Q: What does HSE06 give for LiGdHg7Cd7Te8Se8 in #1?
A: The calculated energy band gap is 0.8 eV.

Task: estimate the r²SCAN result for Ti5VC3 in #12 (remark: with most of the surface rearranged).
Answer: elongation of the Wulff shape 1.13, equilibrium morphology flatness 1.03, Wulff area fraction of the main facet family 25 %, weighted surface energy of the Wulff shape 2.61 J/m2, formation energy at a particle size of 5 nm -0.434 eV/atom and degree of sphericity of the equilibrium crystal habit 0.95

Q: What does r²SCAN give for RhPdGa in #62?
A: The enthalpy of formation is -0.6 eV/atom.

Q: What does r²SCAN give for beryllium dissolved at low concentration in orthorhombic RuB2?
A: The ΔH_sol(Be) is 0.06 eV, the Be dissolution enthalpy under solute-saturated conditions is 0.35 eV, the misfit volume of Be is 1.5 Å³ and the solute–vacancy binding energy of beryllium is 0.27 eV.

Task: estimate the r2SCAN+rVV10 result for Ge2Se3 in #36.
Answer: enthalpy of formation -0.2 eV/atom

Task: estimate the r²SCAN result for Pd18P23S13 in #1.
Answer: enthalpy of formation -0.5 eV/atom

Q: What does r2SCAN with the RPA's correction give for a neutral Pt vacancy in ThPt5Si in P4/mmm?
A: The RPA-corrected platinum vacancy formation energy is 1.40 eV.

Task: estimate the r²SCAN result for Sr7Pb2Nb2N6 in #5.
Answer: volume per atom 24 Å³/atom

Q: What does r²SCAN give for Re3TcGa2Al2Si4(112) in #99 (remark: may be polar)?
A: The surface energy per unit area is 2.4 J/m2.

Task: estimate the r²SCAN result for Ba3La2Sc5O13 in #123.
Answer: enthalpy of formation -3.6 eV/atom

Q: What does r²SCAN give for ZrAs2(210) in #62?
A: The surface energy per unit area is 1.0 J/m2.

Q: What does r2SCAN+rVV10 give for ordered Ga0.8Al0.2N in #119?
A: The calculated energy band gap is 2.6 eV.
Experiment gives Ga0.8Al0.2N (alloy, P63mc) an optical gap of 3.88 eV (film, 298 K, n-type, on sapphire, transmission cut-off near 320 nm, optical transmission).